| compound | symmetry | functional | volume [Å³ per atom] |
|---|---|---|---|
| HgZnSeTe | #160 | r2SCAN+D3(BJ) | 28.5 |